When the reaction Zn-O-H* + InMe3 → Zn-O-InMe2* + CH4 (next cycle's ligand exchange; following O-H* + ZnMe2 → O-ZnMe* + CH4 and then O-ZnMe* + H2O → O-Zn(OH)* + CH4; the grafted Zn is bonded to one O and one OH of the surface) on α-cristobalite SiO2(101) slab with 4.9 single Si–OH groups per square nanometer of surface (1.63 nm² cell) is calculated with r²SCAN+rVV10 (remark: this method missed its lab check on barriers; a lower path may exist), the activation barrier (from the adsorbed state) is 0.91 eV and the transition-state energy (relative to the separated reactants) is -0.20 eV. When the reaction N-SiH(NH2)2* + NH3 → N-Si(NH2)3* + H2 (co-reactant's ligand exchange; following N-H* + SiH2Cl2 → N-SiH2Cl* + HCl and then N-SiH2Cl* + NH3 → N-SiH2(NH2)* + HCl and then N-SiH2(NH2)* + NH3 → N-SiH(NH2)2* + H2; the grafted Si is bonded to one NH of the surface) on β-Si3N4(0001) functionalized with 6.0 NH2 and 6.0 NH per square nanometer (1.50 nm² cell) is calculated with HSE06-D3(BJ)//r²SCAN+rVV10 with a CCSD(T) cluster correction (remark: r2SCAN+rVV10 missed its lab check on barriers; a higher saddle may lie on the way), the activation barrier (from the adsorbed state) is 1.80 eV, the transition-state energy (relative to the separated reactants) is 1.44 eV and the reverse barrier (from the adsorbed products) is 2.00 eV. We ran rev-vdW-DF2//r²SCAN+rVV10 on the reaction AlCl3(g) → AlCl2* + Cl* (dissociative adsorption; the two halves go to the two atoms of one dimer) at whichever two nearby dimer atoms give the lowest path (bare Si and bare Si) on clean 2×1-reconstructed Si(001) (2.36 nm² cell) (remark: r2SCAN+rVV10 missed its lab check on barriers; the saddle may be that of another motion) and found that its activation barrier (from the adsorbed state) is 0.25 eV, its transition-state energy (relative to the separated reactants) is -1.82 eV and its reverse barrier is 0.03 eV. When the etch step (*Ge)(*GeH)2Ge(OH) + H2O(g) + NH3(g) → (*Ge)(*GeH)Ge(OH)2 + *GeH2 + NH3(g) (H2O breaking the Ge-Ge chain bond, with NH3 as the proton's relay) on Ge(110), with one H on each top Ge atom (1.36 nm² cell) is calculated with r²SCAN+rVV10 (remark: this method missed its lab check on barriers), the activation barrier (from the adsorbed state) is 1.96 eV, the transition-state energy (relative to the separated reactants) is 1.07 eV and the reverse barrier (from the adsorbed products) is 0.40 eV.